Computed values

Within r2SCAN+rVV10 + harmonic transition-state theory on rescaled r2SCAN geometries and vibrations, B$_{\mathrm{i}}$ diffusion in Ti$_{5}$Si$_{3}$ (P6$_{3}$/mcm) (in the slowest direction, within the (001) plane) (remark: not checked against measurements) is found to have a log₁₀ D (D in m²/s) at 100 °C of -49.9, a log₁₀ D (D in m²/s) at 400 °C of -29.8, a log₁₀ D (D in m²/s) at 800 °C of -20.5, an activation energy for diffusion from the Arrhenius slope at 400 °C of 3.34 eV and a log10 of the diffusion pre-exponential factor D$_{0}$ (m²/s) at 400 °C of -4.8.
Within r2SCAN + harmonic transition-state theory, B$_{\mathrm{i}}$ diffusion in VSi$_{2}$ (P6$_{2}$22) (in the slowest direction, within the (001) plane) (remark: not checked against measurements; most of the impurity would be trapped at vacancies, so a measured diffusivity would be lower; reaching this path from the most stable site may cost more) is found to have a log₁₀ D (D in m²/s) at 100 °C of -38.7, a log₁₀ D (D in m²/s) at 400 °C of -24.1, a log₁₀ D (D in m²/s) at 800 °C of -17.3, an activation energy for diffusion from the Arrhenius slope at 400 °C of 2.43 eV and a log10 of the diffusion pre-exponential factor D$_{0}$ (m²/s) at 400 °C of -5.9.
O$_{\mathrm{i}}$ diffusion in NbSi$_{2}$ (P6$_{2}$22) (in the slowest direction, along [001]) was studied in PBEsol + harmonic transition-state theory on rescaled r2SCAN geometries and vibrations (remark: not checked against measurements; reaching this path from the most stable site may cost more), where its log₁₀ D (D in m²/s) at 100 °C equals -17.2, its log₁₀ D (D in m²/s) at 400 °C equals -12.4, its log₁₀ D (D in m²/s) at 800 °C equals -10.2, its activation energy for diffusion from the Arrhenius slope at 400 °C equals 0.80 eV and its log10 of the diffusion pre-exponential factor D$_{0}$ (m²/s) at 400 °C equals -6.5.
F$_{\mathrm{i}}$ diffusion in MoP (P$\bar{6}$m2) (in the fastest direction, along [001]) was studied in RPBE + harmonic transition-state theory on rescaled r2SCAN geometries and vibrations (remark: not checked against measurements), where its log₁₀ D (D in m²/s) at 100 °C equals -34.9, its log₁₀ D (D in m²/s) at 400 °C equals -21.7, its log₁₀ D (D in m²/s) at 800 °C equals -15.7, its activation energy for diffusion from the Arrhenius slope at 400 °C equals 2.18 eV and its log10 of the diffusion pre-exponential factor D$_{0}$ (m²/s) at 400 °C equals -5.4.
Within PBEsol + harmonic transition-state theory on rescaled r2SCAN geometries and vibrations, one additional Br atom incorporated in an amorphous Ru$_{50}$Ta$_{50}$ matrix (mean over cells, no tunneling) (remark: not checked against measurements; a site's energy may be too low, if the glass itself settled; a most stable site has a host atom moved to another place, and a lower one may have been missed; the chain of hops may not join up in DFT; for H in metallic glasses such barriers are mostly above the measured ones; a learned potential made the glass; may be off by several orders of magnitude) is found to have a log10 diffusivity (m²/s, 25 °C) of -48.9, a log10 diffusivity (m²/s, 100 °C) of -40.5 and a log10 diffusivity (m²/s, 400 °C) of -25.7.
He$_{\mathrm{i}}$ diffusion in Al$_{3}$Ru$_{2}$ (I4/mmm) (in the slowest direction, along [001]) was studied in r2SCAN + harmonic transition-state theory (remark: not checked against measurements; most of the impurity would be trapped at vacancies, so a measured diffusivity would be lower; reaching this path from the most stable site may cost more), where its log₁₀ D (D in m²/s) at 100 °C equals -22.0, its log₁₀ D (D in m²/s) at 400 °C equals -14.7, its log₁₀ D (D in m²/s) at 800 °C equals -11.4, its activation energy for diffusion from the Arrhenius slope at 400 °C equals 1.20 eV and its log10 of the diffusion pre-exponential factor D$_{0}$ (m²/s) at 400 °C equals -5.7.
an extra O atom in amorphous Ru50Zr50 (mean over cells, no tunneling) was studied in RPBE + harmonic transition-state theory on rescaled r2SCAN geometries and vibrations (remark: not checked against measurements; a most stable site has a host atom moved to another place, and a lower one may have been missed; for H in metallic glasses such barriers are mostly above the measured ones; a learned potential made the glass; may be off by several orders of magnitude), where its log10 diffusivity (m²/s, 25 °C) equals -39.1, its log10 diffusivity (m²/s, 100 °C) equals -32.6 and its log10 diffusivity (m²/s, 400 °C) equals -21.1.